Computed values

rev-vdW-DF2 predicts that the band of the C-H stretch of CH3 bonded to N (the highest in wavenumber of 3 such; one mode per cell) at the reacting site after the step Hf(NEtMe)4 → Hf(NEtMe)3* + NEtMe* on bare (0001) surface of β-Si3N4 (1.5 nm² cell) (remark: not checked against measurements; the product may have lower forms) has an infrared intensity per cell for polarization perpendicular to the surface of 0.3 km/mol.
r2SCAN on r2SCAN+rVV10 geometries gives a Cl atom (bonded to In of the surface) of reacted Cl2 (split into Cl (on In) and Cl (on P)) on bare InP(110) surface (coverage 0.68 per nm²) (remark: other products may be lower) an atoms-in-molecules (AIM) charge on Cl in the ground state of -0.63 e, a Bader charge on core-ionised Cl, counting the hole's positive charge of 0.06 e and a gain in QTAIM electron population of the adsorbate due to the core hole (exaggerates the charge transfer) of 0.29.
B2GP-PLYP-D3(BJ)//ωB97X-D3(BJ) predicts that the gas-phase dissociative electron attachment e⁻ + ZnH(OiPr) → Zn(OiPr)⁻ + H (remark: not checked against measurements) has a thermodynamic threshold (T = 0 K) of 1.68 eV.
r2SCAN meta-GGA gives the N_Si–Ge_Si center in Si (charge +1, C3v symmetry) (remark: may depend on the cell's size and k-points) an average N–Si bond length over 3 bonds to the defect N of 1.961 Å and a net spin magnetic moment of 0 Bohr magnetons.
one-shot HSE06 on r2SCAN+rVV10 orbitals and geometries gives an unsupported 6-cation-layer HfO2 (010) slab cleaved from the monoclinic P21/c phase (with 1 H2O taken up on each face per 26 Å² cell) (remark: not checked against measurements) a formation energy relative to monoclinic P21/c bulk and gas-phase H2O at 0 K of 183.5 meV per cation.
rev-vdW-DF2 predicts that CHCHCHCHC(a) → CCHCHCHC(a) + H(a) on the Ru(0001) facet has a C-H bond length in the transition state (breaking bond) of 1.54 Å, a ν‡ (magnitude of the imaginary frequency, fixed slab) of 762 1/cm, a q_Bader(ads) at the TS of -0.95 e and a ZPE(TS) − ZPE(reactant state) of -0.10 eV.
r2SCAN meta-GGA gives Co on Hf's site in HfZrO4 (Pc) (net spin 4 μB at charge +1 and 5 μB at charge 0, in a metastable form at charge +1) (remark: the same atoms are lower as another defect; may be a broken-symmetry spin state; a lower electronic state was found; the spin is unsure; the host itself traps this carrier about as well; this method missed its lab check) a charge-state transition level (+/0) referenced to the VBM of 0.22 eV and a charge-state transition level (+/0) under the CBM of 4.25 eV.
DFT (PBEsol) predicts that the band of the Si-O stretch of OH bonded to Si (mixed with the motion of the slab's own bonds; the lower in wavenumber of 2 such; one mode per cell) at the reacting site before the step O-H* + Si(nPr)Cl3 → O-Si(nPr)Cl2* + HCl on amorphous SiO2 with 4.1 OH per nm² (1.5 nm² cell) (remark: one small patch, and a learned potential made the glass) has a mean internuclear distance r of the bonds taking part in the stretch of 1.646 Å.
harmonic transition-state theory on rev-vdW-DF2 predicts that the elementary step AlH3Br* → AlH3* + Br* on the Al-terminated (110) surface of γ-TiAl (remark: this method missed its lab check on barriers; a bond is so stretched that an adsorbate may be little more than its pieces) has a log₁₀ of the forward rate constant k_f (s⁻¹) at 200 °C of 6.8, a log₁₀ of the forward rate constant k_f (s⁻¹) at 300 °C of 7.9 and a log₁₀ of the forward rate constant k_f (s⁻¹) at 400 °C of 8.7.
r2SCAN ΔSCF gives the nearest metal to an H on metal at an O vacancy holding two H (charge +2) in amorphous-phase In2O3 (remark: not checked against measurements; a learned potential made the glass) a 1σ width of the In 3d core-level shift (CLS) distribution for the 4 sites where that species is In of 0.17 eV.
HSE06 on r2SCAN geometries predicts that an In atom (neighbours O at 2.09, 2.12, 2.21, 2.22, 2.24 and 2.25 Å; nearest metal Zn at 2.97 Å; 6.19 Å from the defect) at an O vacancy (charge +1; the missing O was bonded to 2 Ga and 1 Zn; nearest metals Ga at 2.3 Å, Zn at 2.7 Å, Ga at 3.2 Å, Ga at 3.3 Å and Zn at 3.5 Å) in amorphous-phase InGaZnO4 (remark: a learned potential made the glass; this form is never the stable one in HSE06) has a s contribution to the local spin moment in the PAW sphere of 0.001 electrons, a spin-up minus spin-down p occupancy of the atom's PAW sphere of 0.000 electrons and a d spin density integrated over the atom's PAW sphere of 0.000 electrons.
HSE06 on r2SCAN+rVV10 geometries predicts that polar orthorhombic Hf0.5Zr0.5O2 (space group 29) with cation-site Sc at 6.25% and compensating O vacancies on 1.56% of the O sublattice ((001) film at -3% biaxial strain, one quasi-random Hf15Zr15Sc2O63 cell, uniform polarization reversal with oxygen crossing the cation planes, through Pbcm) (remark: not checked against measurements) has a switching barrier E_b of 126.2 meV per formula unit.